Simulation summary

Crystal  Theory  Remark  Result
MgAl2Se4(0001) (R-3m)/CuGaSe2(101) (I-42d)  r²SCAN+rVV10  -  work of separation 0.184 J/m²; shortest distance across 3.43 Å; interface dipole -0.0872 eV
BaO2(001) (I4/mmm)/SrSnO3(010) (Pnma)  r²SCAN+rVV10  -  work of separation 0.707 J/m²; shortest distance across 2.28 Å; interface dipole -0.643 eV
AlN(10-10) (P6_3mc)/SrO(100) (Fm-3m), fit 2  r²SCAN+rVV10  -  work of separation 1.29 J/m²; shortest distance across 1.85 Å; interface dipole 2.81 eV
Hf5Si3(10-10) (P6_3/mcm)/Al(110) (Fm-3m)  r²SCAN+rVV10  -  work of separation 3.27 J/m²; shortest distance across 2.53 Å; contact potential -0.545 eV
CaCd2P2(10-11) (P-3m1) contacted by WC(11-20) (P-6m2), fit 4  r²SCAN+rVV10 with HSE06 band edges  this method failed a lab check: a barrier's change between two metals on one substrate  electron barrier 0.841 eV; hole barrier 0.777 eV
InGaO3(0001) (P6_3/mmc) deposited on MgI2(0001) (P-3m1)  r²SCAN+rVV10 with HSE06 band edges  -  valence offset (film less substrate) -3.38 eV; conduction offset (film less substrate) -4.22 eV
Al(111) (Fm-3m)/Hf3Al3C5(0001) (P6_3/mmc)  r²SCAN+rVV10  -  work of separation 2.33 J/m²; shortest distance across 2.69 Å; contact potential 0.916 eV
Pnma CaSnO3(100) on Fd-3m La2Zr2O7(110)  r²SCAN+rVV10 with HSE06 band edges  -  valence offset (film less substrate) -0.702 eV; conduction offset (film less substrate) -2.04 eV
RbPrSe2(10-11) (R-3m) deposited on GaAs(110) (F-43m)  r²SCAN+rVV10 with HSE06 band edges  4f levels left out  valence offset (film less substrate) -0.676 eV; conduction offset (film less substrate) 0.533 eV
vertical BiOCl/PtSSe heterostructure of monolayers  r²SCAN+rVV10 with HSE06 band edges  -  electron barrier from the lower sheet into the upper -0.789 eV
InAs/In0.8125Ga0.1875As0.375P0.625 heterojunction, (001) orientation, at the in-plane lattice constant of In0.81Al0.19As  HSE06 + spin-orbit coupling  -  electron barrier from the first layer into the second 0.324 eV; hole barrier from the first layer into the second 0.195 eV; computed first layer's gap 0.313 eV; computed second layer's gap 0.832 eV
Pt(111) (Fm-3m)/GeF2(101) (P2_12_12_1)  r²SCAN+rVV10  -  shortest distance across 2.31 Å; interface dipole 1.03 eV